First-principles data

crystal  symmetry  case  theory  result
CsK2LiGe3Si  Pnma  -  DFT (r2SCAN)  volume 31.2 Å³ per atom
WTcSi  Pnma, no. 62  -  DFT (r2SCAN)  volume 14.2 Å³ per atom
Zn₆Mn₂As₂Te₅  I4̄m2, no. 119  -  r2SCAN+rVV10  density 5.65 g/cm³; energy above competing phases 21 meV/atom; cohesive energy 2.84 eV/atom
scandium monosilicide  Cmcm, no. 63  -  DFT (r2SCAN)  volume 19.5 Å³ per atom
Cs₂Au₂HgBi₂  C2/m, no. 12  -  DFT (r2SCAN)  volume 46.4 Å³ per atom
CuCoB₂O₅  P1̄, no. 2  -  r2SCAN+U  volume 9.8 Å³ per atom
TcNi₂B₂ (201̄) surface  C2/m, no. 12  no spin  DFT (r2SCAN)  surface energy 2.51 J/m²
Sr₅V₆O₁₈  Cmmm, no. 65  double counting: following, bands: pbesol, kelvin: 600  PBEsol+DMFT at 600 K  magnetic ions' share of the states at the poorer edge of the gap by DMFT, taken as 0 if there is no gap or a wide band sets it 0.00 %
AuSe₂  Pa3̄, no. 205  no spin  optB86b-vdW  density 8.63 g/cm³; states at Fermi level 0.514 per eV per atom
Ag₂InSbO₆  Pnnn, no. 48  -  r2SCAN+rVV10  volume 12.0 Å³ per atom
Mo₉Si  P1̄, no. 2  -  DFT (r2SCAN)  energy of formation -0.06 eV per atom
Co₄Ni₃B₃ (112̄0) surface  P6₃mc, no. 186  -  DFT (r2SCAN)  surface energy 2.59 J/m²
AgZnGaSe₃  Cm, no. 8  -  r2SCAN+rVV10  density 5.58 g/cm³; energy above competing phases 21 meV/atom; cohesive energy 3.26 eV/atom
Hf6Nb2Mn11  P-6m2  -  DFT (r2SCAN)  energy of formation -0.14 eV per atom
SrCdPb  P6₃mc, no. 186  -  DFT (r2SCAN)  volume 30.5 Å³ per atom
HfMoO5  Pbcn  -  r2SCAN+rVV10  density 7.22 g/cm³; energy above competing phases 53 meV/atom; cohesive energy 6.65 eV/atom